| crystal | symmetry | case | method | remark | ionisation energy [eV] |
|---|---|---|---|---|---|
| In₂YN₃ | Immm | (010) surface plane, 9.6 Å thick layer | PBE+rVV10L | - | 4.09 |
| ZnCd₂STe₂ | P3m1 | (112̄0) surface plane, 6.5 Å thick layer | PBE | - | 5.32 |
| Cd₄SSeTe₂ | Cm | (010) surface plane, 11.0 Å thick layer | PBE | - | 5.39 |
| Al₃Ga₃As₂PSb₃ | P31m | (101̄0) surface plane, 12.5 Å thick layer | PBEsol+D3 | - | 4.77 |
| Y2O3 | R-3c | (0001) surface, 14.9 Å film | LDA | - | 3.80 |
| AlSc₂N₃ | Immm | (001) surface plane, 18.5 Å thick layer | LDA | - | 3.71 |
| 2H-copper gallium oxide | P6₃/mmc | (112̄0) surface plane, 7.4 Å thick layer | PBEsol | - | 4.82 |
| zirconium orthosilicate | - | thin film exposing the (001) face, thickness t ≈ 8 Å | PBEsol | - | 7.43 |
| α-lead(II) fluoride | - | (001) surface plane, 11.5 Å thick layer | PBEsol | - | 6.36 |
| AlGaO₃ | R3m | 2D slab, 1 monolayer | LDA | doubtful | 8.99 |
| LN | - | thin film exposing the (0001) face, approx. thickness 9 Å, Na instead of the outermost Li | HSE06@PBE | - | 6.02 |
| Bi₂Sb₂S₃Te₃ | Cm | (010) surface plane, 4.1 Å thick layer | r2SCAN | - | 5.18 |
| ordered HfS₁.₅Se₀.₅ | Cm | 2D slab, 3-layer-thick film | r2SCAN+D3(BJ) | - | 6.34 |
| RbF | Fm-3m | (001) surface, 5.5 Å film | HSE06@PBE | - | 7.33 |
| ordered Si₀.₅Ge₀.₅ | P3m1 | (112̄0) surface plane, 5.9-Å-thick slab passivated with hydrogen | PBEsol | - | 4.69 |
| dicesium trisulfide | Cmc2₁ | (100) surface plane, 15.1 Å thick layer | r2SCAN | - | 4.28 |